Relaxed structures from a DFT study of a free-standing (110) film of 6 cation layers cut from tetragonal (P42/nmc) Hf0.5Zr0.5O2; indexed on a 3.6 × 3.6 × 5.2 Å cell, Hf and Zr in alternate planes, with 1 HCl taken up on each face per 26 Å² cell

They can include metastable forms, forms that only their symmetry keeps from distorting, and reference structures, such as a clean host or a free molecule. Many lattices were held, and may come from another functional. Learned potentials proposed many of the starting structures, and made any amorphous part.

A film (2 Cl, 2 H, 6 Hf, 24 O and 6 Zr atoms), relaxed in r2SCAN+rVV10:
40
Lattice="5.0625 0 0 0 5.1806 0 0 0 31.8" pbc="T T F"
Cl 1.965 4.093 7.002
H 4.683 3.88 7.502
O 4.419 3.798 8.431
O 1.633 1.34 8.708
Zr 2.719 4.945 9.204
Hf 0.303 2.399 9.681
O 3.991 1.005 10.297
O 1.469 3.973 10.511
O 4.008 3.635 10.895
O 1.237 1.459 11.301
Hf 2.623 2.728 12.04
Zr 5.056 5.141 12.053
O 3.7 1.419 13.129
O 1.181 3.54 13.229
O 3.727 4.049 13.363
O 0.962 0.811 13.704
Hf 4.98 2.473 14.562
Zr 2.49 5.092 14.665
O 3.75 1.041 15.807
O 3.701 3.528 15.796
O 1.173 1.652 15.995
O 1.216 4.14 15.982
Zr 5.021 0.09 17.124
Hf 2.448 2.711 17.23
O 3.492 4.372 18.086
O 1.194 1.133 18.429
O 3.711 1.643 18.564
O 1.169 3.763 18.663
Zr 2.525 0.043 19.738
Hf 0.091 2.453 19.751
O 3.77 3.726 20.49
O 1.482 1.553 20.894
O 4.005 1.212 21.284
O 1.464 4.184 21.498
Hf 2.836 2.786 22.109
Zr 0.19 0.239 22.593
O 4.169 3.841 23.085
O 1.89 1.391 23.363
H 2.15 1.312 24.293
Cl 4.502 1.082 24.798

A film (2 Cl, 2 H, 6 Hf, 24 O and 6 Zr atoms), relaxed in r2SCAN+rVV10:
40
Lattice="5.0625 0 0 0 5.1806 0 0 0 31" pbc="T T F"
Cl 1.056 3.17 6.977
H 2.449 1.182 7.909
O 3.667 2.304 7.945
O 1.763 0.557 8.272
Zr 2.744 3.848 8.73
Hf 0.146 1.655 9.041
O 4.25 5.071 9.327
O 1.324 3.195 10.059
O 3.818 2.76 10.443
O 0.926 0.862 10.924
Zr 4.887 4.363 11.319
Hf 2.323 2.077 11.749
O 3.44 0.381 12.064
O 1.239 3.653 12.717
O 3.813 3.192 13.026
O 1.584 1.287 13.581
Zr 2.738 4.788 13.959
Hf 0.206 2.534 14.394
O 4.137 0.851 14.737
O 1.293 4.105 15.358
O 3.779 3.641 15.647
O 0.949 1.745 16.236
Zr 4.862 0.066 16.602
Hf 2.325 2.994 17.036
O 3.463 1.311 17.392
O 1.244 4.555 17.979
O 3.818 4.091 18.289
O 1.604 2.217 18.91
Zr 2.745 0.529 19.246
Hf 0.179 3.421 19.676
O 4.153 1.738 20.058
O 1.263 4.985 20.562
O 3.759 4.552 20.942
O 0.822 2.717 21.654
Zr 4.925 0.949 21.981
Hf 2.33 3.931 22.237
O 3.263 2.071 22.717
O 1.391 0.284 23.053
H 2.587 1.436 23.08
Cl 3.961 4.605 24.023

A film (2 Cl, 2 H, 6 Hf, 24 O and 6 Zr atoms), relaxed in r2SCAN+rVV10:
40
Lattice="5.0625 0 0 0 5.1806 0 0 0 30.6" pbc="T T F"
H 0.882 1.727 6.991
Cl 3.771 3.226 7.037
O 1.091 1.896 7.913
O 1.387 4.571 8.046
Hf 0.157 3.411 8.988
Zr 2.236 0.722 9.166
O 3.784 4.651 9.946
O 3.733 2.061 10.012
O 1.24 2.165 10.421
O 1.196 4.736 10.587
Zr 4.814 0.854 11.415
Hf 2.7 3.409 11.381
O 3.241 0.024 12.392
O 4.257 2.64 12.444
O 0.708 0.729 13.235
O 1.733 3.296 13.186
Hf 0.171 2.517 14.237
Zr 2.306 5.105 14.219
O 3.727 1.225 15.118
O 3.806 3.792 15.131
O 1.203 3.874 15.626
O 1.278 1.305 15.654
Hf 2.698 2.586 16.539
Zr 4.836 5.168 16.534
O 3.232 4.387 17.543
O 4.252 1.777 17.562
O 0.704 5.045 18.342
O 1.725 2.493 18.352
Hf 0.19 1.665 19.352
Zr 2.325 4.281 19.375
O 3.819 2.92 20.196
O 3.798 0.343 20.374
O 1.338 0.512 20.663
O 1.249 3.055 20.889
Hf 2.769 1.762 21.639
Zr 4.884 4.329 21.785
O 4.243 0.897 22.743
O 3.553 3.307 22.704
Cl 1.607 0.114 23.564
H 4.545 1.178 23.609
